Simulation summary

When orthorhombic ordered AlAs$_{0.25}$P$_{0.75}$ (Amm2) is calculated with HLE17, the m$_{h}$* (harmonic average over directions) is 0.422 m0. When trigonal ordered Al$_{0.25}$Ga$_{0.75}$OF (P3m1) is calculated with r2SCAN+D3(BJ), the m$_{h}$* (harmonic average over directions) is 2.367 m0, the G$_{VRH}$ is 70.42 GPa, the aggregate Young's modulus Y (VRH) is 186.2 GPa, the stiffness matrix element C11 is 284.9 GPa and the stiffness matrix element C12 is 188.6 GPa. We ran SCAN+rVV10 on monoclinic Au$_{2}$CdSiSe$_{2}$Te$_{2}$ (C2) and found that its m$_{h}$* (harmonic average over directions) is 0.206 m0. When rhombohedral ordered Sc$_{0.5}$In$_{0.25}$Al$_{0.25}$N (R3m) is calculated with AM05, the m$_{h}$* (harmonic average over directions) is 0.545 m0. We ran v2-sregTM on AsCd₄Cl₂Sb (I-4) (remark: doubtful) and found that its m$_{h}$* (harmonic average over directions) is 1.459 m0. We ran rSCAN on tetragonal Ti$_{2}$N$_{2}$O (I4/mmm) (remark: doubtful) and found that its m$_{h}$* (harmonic average over directions) is 0.532 m0. We ran BEEF-vdW on Cs2PbCl2At2 (I4/mmm) and found that its m$_{h}$* (harmonic average over directions) is 1.604 m0, its G$_{VRH}$ is 5.37 GPa, its aggregate Young's modulus Y (VRH) is 14.02 GPa, its stiffness matrix element C11 is 29.54 GPa and its stiffness matrix element C12 is 8.02 GPa. We ran rMGGAC on tetragonal ordered MgS$_{0.2}$Te$_{0.8}$ (I-4m2) and found that its m$_{h}$* (harmonic average over directions) is 0.617 m0. We ran PBEsol on monoclinic ordered Pb$_{2}$BeS$_{1.5}$Se$_{1.5}$ (C2/m) (remark: doubtful: the gap is so narrow that the bands may be inverted) and found that its m$_{h}$* (harmonic average over directions) is 0.347 m0. We ran r2SCAN on half-Heusler VCoGe and found that its m$_{h}$* (harmonic average over directions) is 1.372 m0. When monoclinic MgBiS$_{2}$Br (C2/m) is calculated with LDA (remark: doubtful), the m$_{h}$* (harmonic average over directions) is 1.088 m0. We ran PBEsol+D3(BJ) on trigonal Rb$_{3}$BrI$_{2}$ (P-3m1) and found that its m$_{h}$* (harmonic average over directions) is 1.165 m0. We ran rVV10 on trigonal H$_{2}$As$_{2}$ZrO$_{6}$ (P-3m1) and found that its m$_{h}$* (harmonic average over directions) is 1.997 m0. When Li2SnPbBr6 (Pm) is calculated with GAM, the m$_{h}$* (harmonic average over directions) is 2.195 m0. When tetragonal Li$_{2}$CaOS (P4/mmm) is calculated with r2SCAN, the m$_{h}$* (harmonic average over directions) is 0.765 m0. When tetragonal Sb$_{3}$O$_{4}$I (P4/mmm) is calculated with LDA (remark: doubtful), the m$_{h}$* (harmonic average over directions) is 1.468 m0. We ran r2SCAN on tetragonal K$_{2}$CaMgAs$_{2}$ (P-4m2) (remark: doubtful) and found that its m$_{h}$* (harmonic average over directions) is 1.883 m0. We ran LDA (VWN) on CsIrS₂ (P-3m1) and found that its m$_{h}$* (harmonic average over directions) is 0.897 m0. When CsLiSnBr6 (P312) is calculated with rev-vdW-DF2 (remark: doubtful), the m$_{h}$* (harmonic average over directions) is 3.957 m0. We ran r2SCAN on monoclinic ZnCdOS (Cc) and found that its m$_{h}$* (harmonic average over directions) is 0.370 m0, its largest normal-mode wavenumber at the simulation cell's Brillouin-zone center is 483.3 cm⁻¹ and its mixing enthalpy with respect to I-42d Cd$_{2}$OS and I-42d Zn$_{2}$OS is -3.640 meV/atom. When Te3SeO8 (Pm) is calculated with PBEsol, the m$_{h}$* (harmonic average over directions) is 1.510 m0. We ran PBEsol on Mg2AlNbO6 (Fm-3m) (remark: doubtful) and found that its m$_{h}$* (harmonic average over directions) is 1.401 m0. We ran optB88-vdW on Ag2CdI4 (P-42m) and found that its m$_{h}$* (harmonic average over directions) is 0.641 m0, its G$_{VRH}$ is 5.06 GPa, its aggregate Young's modulus Y (VRH) is 13.91 GPa, its stiffness matrix element C11 is 21.17 GPa and its stiffness matrix element C12 is 14.61 GPa. We ran PBEsol on rock-salt barium telluride (Fm-3m) and found that its m$_{h}$* (harmonic average over directions) is 0.349 m0.